First-principles data

According to r²SCAN-D4/SMD//B3LYP-D4, the reaction of Si(OH)₃(NHSi(OH)₃) with HF in water to yield Si(OH)₃(NH₂) and SiF(OH)₃ (undissociated molecules at 1 mol/L in pure water, no explicit solvent) (remark: checked against only a few measurements; the continuum hydrates HF too weakly) has a reaction free energy at 25 °C of -78.8 kJ/mol.
At the r²SCAN+rVV10 level, the reaction [C2H3O2]* + Ti(NMe2)4 → NMe2* + [C2H3O2]Ti(NMe2)3* (Ti(NMe2)4 = tetrakis(dimethylamido)titanium) at a full inhibitor layer of acetic acid (bound by AcOH → C2H3O2* + ½ H2; 7.6 per nm²), less one molecule per cell, on bare Ru(0001) surface (1.57 nm² cell) (remark: not checked against measurements; a chelated product may be lower; a product has no bond to the surface, and might desorb) shows a ΔEr for forming the adsorbed products from the non-interacting reactants of 0.17 eV.
At the r2SCAN level, Hᵢ in Si₂V (No. 180) (remark: not checked against measurements) shows a relative formation energy of H (most stable site = 0) under extreme V-rich conditions, at which a native defect forms at no energy cost of 0.00 eV, a relative formation energy of H (most stable site = 0) under extreme Si-rich conditions, at which a native defect forms at no energy cost of 0.46 eV and a formation energy relative to the most stable H site, at the midpoint of the chemical potential range of 0.00 eV.
According to r2SCAN, tetragonal P42/nmc ZrO₂ (clamped to the polar phase's (011) plane at -1% biaxial strain, in its own lowest orientation) (remark: not checked against measurements) has a mean optical dielectric constant of 5.07.